crystal  space group  case  functional  DOS near EF (about ±0.4 eV) [states/eV per atom]
In₂AlAsSb₂  P3m1, trigonal  Zn on the Al site (ZnAl), 1 out of 4  PBE  0.154
CSi₃  R3̄m, rhombohedral  P on the C site (PC), 1 out of 8  LDA  0.172